Formula, System, Method, Remark, Result
a free-standing (001) film of 6 cation layers cut from monoclinic (P21/c) HfO2, with 2 H2O taken up on each face per 26 Å² cell, one-shot HSE06 on r²SCAN+rVV10 orbitals and geometries, not checked against measurements; sensitive to the arrangement of H; the k-mesh can miss a band edge, E_vac − E_VBM averaged over both surfaces 7.08 eV; χ (mean of both faces) 1.23 eV; calculated bandgap energy (counting any surface states) 5.86 eV
amorphous InGaZnO₄, "O atom (neighbours Ga at 1.91 Å (which has 4 O), Ga at 1.96 Å (5 O), Ga at 1.97 Å (3 O), In at 2.47 Å (6 O); 3.25 Å from the defect) at an O vacancy (charge 0; the missing O was bonded to 1 Ga and 3 Zn; nearest metals Ga at 1.5 Å, Zn at 1.5 Å, Zn at 2.6 Å, Zn at 2.7 Å and Ga at 3.6 Å)", LAK with a full core hole on r²SCAN geometries, such values missed their lab check; a learned potential made the glass, "O K-edge XAS onset shift vs. the same atom in the defect-free structure -0.11 eV; ΔE_centroid (O K-edge XAS, relative to the same atom without the defect) -0.06 eV"
the reaction IrCl* + H* → Ir* + HCl* on Al/Ir-terminated IrAl(110), -, harmonic transition-state theory on optB88-vdW//rev-vdW-DF2, the same calculation in rev-vdW-DF2 missed its lab check on barriers, "log10 of the forward rate constant in s⁻¹ at 200 °C, per site at unit coverages -7.7; log10 of the forward rate constant in s⁻¹ at 300 °C, per site at unit coverages -4.0; log10 of the forward rate constant in s⁻¹ at 400 °C, per site at unit coverages -1.3; log10 kb (s⁻¹ per site, unit coverages) at 300 °C 11.7"
amorphous In-Ga-Zn oxide (In:Ga:Zn = 4:2:3), "Ga atom (bonded to 4 O; 2.12 Å from the defect) at an O vacancy (charge +2; the missing O was bonded to 1 Ga and 2 Zn; nearest metals Zn at 2.0 Å, Ga at 2.1 Å, Zn at 2.3 Å, In at 3.5 Å and Ga at 3.6 Å)", r2SCAN, "not checked against measurements; a learned potential made the glass; without the cell's charged background, about 0.2 eV higher per unit of positive charge; with the core hole its sign may differ", "initial-state Ga 1s binding energy relative to the average for gallium in the defect-free film 0.40 eV; ΔEB(Ga 1s, initial state) with respect to the same site in the defect-free cell 0.37 eV"
substrate-free 1L 2H-MoS₂ with one Br adatom, -, r²SCAN+rVV10, not checked against measurements, binding energy of the free neutral atom to the sheet (positive if bound) 0.72 eV
the reaction SiClI* → SiI* + Cl* on Si-terminated IrSi(011) (axes b < a < c), -, optB88-vdW//rev-vdW-DF2, the same calculation in rev-vdW-DF2 missed its lab check, activation barrier relative to the adsorbed reactant 0.46 eV
gaseous YCl2(OSiMe3), -, PBE0-D3(BJ), -, central-atom-to-ligand Y-Cl distance 2.462 angstrom; central-atom-to-ligand Y-O distance 1.986 angstrom; IAO net atomic charge on the central yttrium atom 1.38 e; Bader charge of the central Y atom 2.20 e
isolated Si⁰–Nb⁰ atom pair, "lowest electronic state found, spin-unrestricted", scalar-relativistic r²SCAN, -, net unpaired electron count at an internuclear distance of 1.1 Å 3; net unpaired electron count at an internuclear distance of 1.2 Å 3; net unpaired electron count at an internuclear distance of 1.3 Å 3; net unpaired electron count at an internuclear distance of 1.4 Å 3; net unpaired electron count at an internuclear distance of 1.5 Å 3; net unpaired electron count at an internuclear distance of 1.6 Å 3
"hydroxylated α-cristobalite SiO₂(101) (4.9 OH/nm², single silanols)", "etch step (*O)3HfF + HF(g) → (*O)2HfF2···*OH (HF adding across the Hf-O back bond; Hf in place of the reacting Si atom), 1.63 nm² cell", r²SCAN+rVV10, charges from the smooth valence density, net charge of the gas-derived atoms at the transition state from Bader analysis -0.04 e; total Bader charge of the gas-derived atoms in the adsorbed product state -0.03 e
"amorphous multicomponent oxide with In, Ga and Zn cations in a mole ratio of 2:3:1", "O atom (of a hydroxyl; neighbours Ga at 1.90 Å (which has 4 O), In at 2.12 Å (6 O); H at 1.004 Å; 1.0 Å from the defect) at interstitial H (charge -1; as a hydroxyl; nearest metals Ga at 2.5 Å, In at 2.5 Å, Ga at 2.6 Å, Ga at 3.0 Å and Ga at 3.0 Å)", LAK on r²SCAN geometries, "such values missed their lab check; a learned potential made the glass; it may ionize in a larger cell; metals trap two of the electrons, and in HSE06 such forms are almost never as stable as charge +1", C_Q(¹⁷O) 5.84 MHz; electric-field-gradient (EFG) asymmetry η 0.72
a free-standing (101) film of 2 cation layers cut from tetragonal (P42/nmc) ZrO2, "indexed on a 3.6 × 3.6 × 5.2 Å cell, with 4 H2O taken up on each face per 45 Å² cell", one-shot HSE06 on r²SCAN+rVV10 orbitals and geometries, not checked against measurements; sensitive to the arrangement of H; the k-mesh can miss a band edge, bulk-referenced electron affinity (average of the two surfaces) 0.94 eV
gas-phase dissociative ionization e⁻ + SnCl3(OMe) → SnCl3 + OCH3⁺ (rearranged) + 2 e⁻, -, r²SCAN-D4//ωB97X-D3(BJ), not checked against measurements, reaction threshold energy from thermochemistry at 0 K 10.22 eV